r2SCAN+rVV10 gives a single Ru adatom on Cu(110) under 1.5% of biaxial tension (remark: the adatom is metastable, as it's lower once it enters or rearranges the surface) a shortest interatomic distance to Cu at the equilibrium adsorption site (lowest in energy) of 2.42 Å, an adatom height at the lowest-energy site, relative to the outermost atom of the clean surface of 1.18 Å, a q_Bader at the most stable adsorption site of -0.03 e and a size of the adatom's Hirshfeld spin moment at its lowest-energy binding site of 2.25 μ_B.